Calculated properties

AgSe2 in C2/m, no. 12; r2SCAN+rVV10; absorption of a small sphere in water (400 to 700 nm) 24 μm²/μm³; absorption of a small sphere in water (700 to 1350 nm) 7.5 μm²/μm³